HSE06-D3(BJ)//r2SCAN+rVV10 run on bare m-ZrO2(-111), etch step PF3(g) → F (on 1 Zr) + PF2 (on 1 O and 2 Zr) (PF3 breaking its P-F bond), A_cell = 1.33 nm² finished: theoretical gap of the thin slab with its surface states (before the step) = 5.25 eV, highest occupied level of the slab (before the step, relative to vacuum) = -7.57 eV, lowest unoccupied level of the slab (before the step, relative to vacuum) = -2.32 eV, theoretical gap of the thin slab with its surface states (with the products adsorbed) = 5.20 eV